a Ba1 Bi1 Ge1 Pt2(100) slab (P2_1/m, #11) (film thickness 9.5 Å) was studied in HSE12, where its vacuum work function equals 3.47 eV.
Within DFT (LDA), a Mg1 Na6 Sn2(001) slab (C2/m, #12) (film thickness 9.2 Å) is found to have a vacuum work function of 3.00 eV.
The (11-20) surface of BaRhAg2In4 (R-3m) (4.6 Å film) was studied in DFT (r2SCAN), where its vacuum work function equals 3.57 eV.
A Bi-on-Te substitution (BiTe) (site 3 of 4) in a sheet of ordered HfSe1.2Te0.8 (site fraction 1/8) was studied in hybrid DFT (HSE06) (remark: doubtful), where its vacuum work function equals 5.35 eV.
Within DFT (r2SCAN), a CrB-type TaB(100) slab (film thickness 8.2 Å) is found to have a vacuum work function of 4.26 eV. In the lab, TaB (Cmcm) shows a work function of 2.9 eV.
Within DFT (LDA), an Au1 Cu1 Si1(110) slab (F-43m, #216) (film thickness 8.1 Å) (remark: doubtful) is found to have a vacuum work function of 4.92 eV.
a Fe2 V1 W1(110) slab (P4/mmm, #123) (film thickness 7.8 Å) was studied in hybrid DFT (HSE06), where its vacuum work function equals 4.73 eV.
A (001) film of In6GaBi2 (about 8 Å thick (on the ordered crystal's own axes), with Sn for the outermost In) was studied in hybrid DFT (HSE06), where its vacuum work function equals 3.89 eV.
A (001) film of Y2CoAl4Ge2 (about 10 Å thick (on the ordered crystal's own axes), with La for the outermost Y) was studied in BEEF-vdW, where its vacuum work function equals 2.77 eV.
Within DFT-PBEsol, a Sc6 Se5 Zn1(010) slab (C2/m, #12) (film thickness 17.2 Å) is found to have a vacuum work function of 3.11 eV.
Within HISS, an Al5 Pt1 Rh4(110) slab (P4/mmm, #123) (film thickness 4.2 Å) is found to have a vacuum work function of 4.88 eV.
a Fe1 N2(010) slab (Pnnm, #58) (film thickness 4.6 Å) was studied in DFT (r2SCAN), where its vacuum work function equals 4.52 eV.
Within SOGGA, the (110) surface of Ti2CoZn (P4/mmm) (8.5 Å film) is found to have a vacuum work function of 4.20 eV.
a Pd1 Pt1 Sc1 Zr1(110) slab (F-43m, #216) (film thickness 7.0 Å) was studied in DFT-PBEsol, where its vacuum work function equals 3.71 eV.
a Ge1 Ni2 Zn2(10-10) slab (P-3m1, #164) (film thickness 6.8 Å) was studied in DFT (r2SCAN), where its vacuum work function equals 4.45 eV.
Within DFT-PBEsol, a Fe1 Mn2(001) slab (C2/c, #15) (film thickness 9.8 Å) is found to have a vacuum work function of 5.08 eV.
Within HSE03, the (110) surface of La4Ag3Cu (P4/mmm) (10.5 Å film) is found to have a vacuum work function of 2.85 eV.
Within HSE03, a Co1 Ni2 W1(100) slab (I4/mmm, #139) (film thickness 5.2 Å) (remark: doubtful: the cells may be in different spin or electronic states, so their differences needn't come from the stated change) is found to have a vacuum work function of 4.65 eV.
Within DFT-PBEsol, a Co5 Mn1(101) slab (P4/mmm, #123) (film thickness 7.1 Å) (remark: doubtful) is found to have a vacuum work function of 4.62 eV.
Within hybrid DFT (HSE06), the (010) surface of Co6GaAl5 (Cmmm) (18.0 Å film) is found to have a vacuum work function of 4.78 eV.
The (100) surface of LaPdMnGe2 (I-4m2) (8.5 Å film) was studied in DFT (r2SCAN) (remark: doubtful), where its vacuum work function equals 3.90 eV.
an Au2 Ba1 Sn2(100) slab (P4/nmm, #129) (film thickness 7.1 Å) was studied in vdW-DF3-opt2, where its vacuum work function equals 3.96 eV.
Within DFT-PBEsol, a Ba3 C3 N3 Rh1(0001) slab (P6_3/m, #176) (film thickness 8.6 Å) is found to have a vacuum work function of 2.07 eV.
a Ni2 Si6 Ti1(10-10) slab (P-3m1, #164) (film thickness 9.6 Å) was studied in vdW-DF, where its vacuum work function equals 4.72 eV.